Computed values

We ran HSE on a Ni$_{Al}$ center in 2H-aluminum nitride (charge -1, spin 1, about Cs symmetry, nucleus: Al with 4 N at 1.89 to 1.90 Å, 4.95 Å from the atom with the most spin) (remark: the isotropic part lacks core polarization) and found that its smallest-magnitude principal component of A(²⁷Al) is 1.17 MHz, its intermediate-magnitude principal component of A(²⁷Al) is 1.18 MHz and its largest-magnitude principal value of the ²⁷Al hyperfine tensor is 2.15 MHz.